Simulation summary

Formula, Case, Functional, Remark, Result
perovskite superlattice with SrTiO3 and SrSnO3 layered parallel to the (111) plane, "alternating 1 and 1 cation layers, stress-free, space group P21/c", r2SCAN+rVV10, not checked against measurements, largest displacement of O from its ideal site 0.30 Å
anatase TiO2 with 1 La for Ti and 1 Sb for Ti in 8 formula units, "lowest arrangement found, stress-free, space group P1", r2SCAN+rVV10, not checked against measurements, largest displacement of O from its ideal site 0.76 Å
"SrTiO3 (perovskite, 8 f.u.) with Ta-for-Ti substitution (×2) and Sr vacancy (×1)", "most stable arrangement identified, P2 cell fully relaxed at 0 GPa", r2SCAN+rVV10, not checked against measurements, largest displacement of O from its ideal site 0.33 Å
perovskite BaTiO3 with 5 Ca for Ba in 8 formula units, "one quasi-random cell, stress-free, space group Pmm2", r2SCAN+rVV10, not checked against measurements, largest displacement of O from its ideal site 0.38 Å
anatase TiO2 with 1 Zn for Ti and 1 W for Ti in 8 formula units, "lowest arrangement found, stress-free, space group P-42m", r2SCAN+rVV10, not checked against measurements, largest displacement of O from its ideal site 0.10 Å
perovskite superlattice with SrTiO3 and SrHfO3 layered parallel to the (111) plane, "alternating 3 and 1 cation layers, stress-free, space group P-1", r2SCAN+rVV10, not checked against measurements, largest displacement of O from its ideal site 0.30 Å
perovskite SrHfO3 with 2 Y substituting for Sr and 1 Sr vacancy per 8 formula units, "lowest in energy of the configurations tested, no applied stress, space group Pm", r2SCAN+rVV10, not checked against measurements, largest displacement of O from its ideal site 0.66 Å
"(Y, Ta) co-doped rutile TiO2 with 1 Y and 1 Ta on Ti sites in 16 formula units", "lowest-energy config. found, stress = 0, SG Cm", r2SCAN+rVV10, not checked against measurements; the rutile cell can't hold a distortion that may lower it, largest displacement of O from its ideal site 0.32 Å
Ruddlesden-Popper Sr2TiO4 with Ti-site Sn substitution (x = 1/4 per formula unit), "fully relaxed, space group P4/m", r2SCAN+rVV10, not checked against measurements, largest displacement of O from its ideal site 0.12 Å
perovskite cell of 4 SrTiO3 units with 1 of its titanium atoms replaced by zirconium, "pseudomorphic (111) layer, equibiaxial strain -2%, crystal symmetry P1", r2SCAN+rVV10, not checked against measurements; for one orientation of the dopants, largest displacement of O from its ideal site 0.42 Å
Ruddlesden-Popper Sr4Ti3O10 with Ti-site Hf substitution (x = 1/2 per formula unit), "fully relaxed, space group C2/m", r2SCAN+rVV10, not checked against measurements, largest displacement of O from its ideal site 0.39 Å
perovskite cell of 4 SrTiO3 units with 1 of its strontium atoms replaced by barium, "epitaxial (111) film, misfit strain 0%, Pm symmetry", r2SCAN+rVV10, not checked against measurements; for one orientation of the dopants, largest displacement of O from its ideal site 0.04 Å
perovskite cell of 4 SrTiO3 units with 1 of its strontium atoms replaced by barium, "(001) film clamped to the lattice of LaNiO3, space group Cmm2", r2SCAN+rVV10, not checked against measurements; for one orientation of the dopants, largest displacement of O from its ideal site 0.17 Å
Ruddlesden-Popper Sr4Ti3O10 with 4 Ca for Sr in 2 formula units, "lowest arrangement found, stress-free, space group Aea2", r2SCAN+rVV10, not checked against measurements; the Ruddlesden-Popper cell can't hold tilts that may lower it, largest displacement of O from its ideal site 0.37 Å
perovskite cell of 8 SrTiO3 units with 4 of its strontium atoms replaced by calcium, "one quasi-random cell, (001) film at -3% biaxial strain, space group P42mc", r2SCAN+rVV10, not checked against measurements; for one orientation of the dopants, largest displacement of O from its ideal site 0.38 Å
perovskite cell of 8 SrTiO3 units with 2 of its titanium atoms replaced by zirconium, "one quasi-random cell, stress-free, space group Cc", r2SCAN+rVV10, not checked against measurements, largest displacement of O from its ideal site 0.48 Å
"(Al, Ta) co-doped rutile TiO2 with 1 Al and 1 Ta on Ti sites in 8 formula units", "most stable candidate in the search, +2% biaxially strained (001) layer with monoclinic Cm symmetry", r2SCAN+rVV10, not checked against measurements, largest displacement of O from its ideal site 0.06 Å
"(Sc, Sb) co-doped rutile TiO2 with 1 Sc and 1 Sb on Ti sites in 8 formula units", "lowest-energy config. found, stress = 0, SG C2/m", r2SCAN+rVV10, not checked against measurements, largest displacement of O from its ideal site 0.12 Å
perovskite (SrHfO3)_8 containing 1 Hf-site Nb and 1 O-site N, "most stable arrangement identified, P1 cell fully relaxed at 0 GPa", r2SCAN+rVV10, not checked against measurements, largest displacement of O from its ideal site 0.45 Å; largest displacement of N from its ideal site 0.31 Å
perovskite cell of 8 SrTiO3 units with 1 of its titanium atoms replaced by silicon, "fully relaxed, space group R-3", r2SCAN+rVV10, not checked against measurements, largest displacement of O from its ideal site 0.11 Å
anatase cell of 8 TiO2 units with 2 In and 1 Mo occupying Ti positions, "most stable arrangement identified, P1 cell fully relaxed at 0 GPa", r2SCAN+rVV10, not checked against measurements, largest displacement of O from its ideal site 0.70 Å
"(Er, Ta) co-doped rutile TiO2 with 1 Er and 1 Ta on Ti sites in 8 formula units", "lowest-energy config. found, stress = 0, SG Cm", r2SCAN+rVV10, not checked against measurements, largest displacement of O from its ideal site 0.23 Å
perovskite (CaTiO3)_8 containing 1 Ti-site Nb and 1 O-site N, "most stable arrangement identified, P1 cell fully relaxed at 0 GPa", r2SCAN+rVV10, not checked against measurements, largest displacement of O from its ideal site 0.51 Å; largest displacement of N from its ideal site 0.44 Å
SrTiO3 in the perovskite structure with 1 H_i and 1 Ti-site In per 4 f.u., "most stable arrangement identified, P1 cell fully relaxed at 0 GPa", r2SCAN+rVV10, not checked against measurements, largest displacement of O from its ideal site 0.68 Å; mean bond length of H 0.998 Å; shortest bond of H 0.998 Å; effective coordination number of H 1